Simulation summary

[HSE06 ΔSCF on r2SCAN+rVV10 geometries] InGaZnO4 (amorphous, bare surface), Cl atom (in Cl5Si2; bonded to Si; one of 4 alike) of reacted Si2Cl6 (split into Cl5Si2 (on O and Zn) and Cl (on Ga)), surface coverage 0.86 nm⁻² (remark: its lab check passed, but had no case like this; one small patch, and a learned potential made the glass; other products may be lower): Cl 2p3/2 XPS binding energy referred to the vacuum level of the surface before adsorption and calibrated to a single measured peak = 205.72 eV
[PBEsol ΔSCF on r2SCAN+rVV10 geometries] clean NiSi(010) surface (indexed in Pnma with b as the shortest axis), Cl atom (bonded to Al, and to Ni of the surface) of intact adsorbed AlCl3, surface coverage 0.89 nm⁻² (remark: its lab check passed, but had no case like this; the thin slab distorts; the surface is metastable, as it has a lower form): Cl 2p3/2 core-electron binding energy (CEBE) from E_F on a scale anchored to one measured line = 199.01 eV